DFT results

Crystal  Space group  Method  Result
Mg2In3CrS8  R-3m  DFT (r2SCAN)  elastic shear modulus 30 GPa; E 79 GPa
F6 Nb1 Y1  #225  DFT (r2SCAN)  E$_{form}$ -3.65 eV atom⁻¹
Ti2Cr3Ge4  Pnma  DFT (r2SCAN)  theoretical density 6.62 g/cc; energy relative to competing phases 10 meV per atom; cohesive energy (E$_{coh}$) 4.22 eV atom⁻¹; Fermi-level density of states 0.60 per eV per atom
C2 Gd1 W1  #62  DFT (r2SCAN)  volume 13.3 Å3/atom
O6 Pt1 Ti2  #65  DFT (r2SCAN)  theoretical density 6.75 g/cc; energy relative to competing phases 17 meV per atom; cohesive energy (E$_{coh}$) 5.97 eV atom⁻¹
Co1 Mn1 Na1 Rb1 Se3  #15  DFT (r2SCAN)  theoretical density 3.91 g/cc; energy relative to competing phases 58 meV per atom; cohesive energy (E$_{coh}$) 3.42 eV atom⁻¹
ordered Sr$_{0.5}$Ca$_{0.5}$AuAs  #58  r²SCAN+rVV10  volume 23.2 Å3/atom
Ba1 Fe1 N2  #64  DFT (r2SCAN)  stabilization energy of the most stable spin configuration found, collinear or not, relative to the trial's own configuration 0.0 meV per magnetic atom; energy gain of noncollinear order at fixed geometry 0.0 meV per magnetic atom; E(lowest collinear) − E(noncollinear) 0.0 meV per magnetic atom; energy lowering from the most stable planar or collinear to a non-coplanar spin structure 0.0 meV per magnetic atom; stabilization energy of the lowest collinear or noncollinear state relative to the ferromagnet 163 meV per magnetic atom; magnetisation with non-collinear order allowed 0.00 T
Sb2 Te5 Zn2  #166  HSEsol  calculated minimum direct energy gap 0.86 eV; calculated electronic band gap E$_{g}$ with SOC included 0.43 eV; theoretical density 6.10 g/cc; energy relative to competing phases 52 meV per atom
La2 Ni1 S5 Zn1  #36  r²SCAN+rVV10  E$_{form}$ -1.69 eV atom⁻¹
Na5 P3 Si1  #14  hybrid DFT (HSE06)  calculated minimum direct energy gap 2.10 eV; theoretical density 2.08 g/cc; energy relative to competing phases -43 meV per atom
Ag1 Cu2 Se2  #115  r²SCAN+rVV10  magnetic moment 0.00 Bohr magnetons per atom